Computed values

crystal; symmetry; method; remark; result
ZnSnO2; P4/nmm; PBEsol+D3(BJ); -; theoretical Eg 1.22 eV
tetragonal BaCaPd4Bi4; I4/mmm, tetragonal; PET-OMAD-S (machine-learned potential); without LO-TO splitting; highest optical phonon frequency at Γ 183 cm-1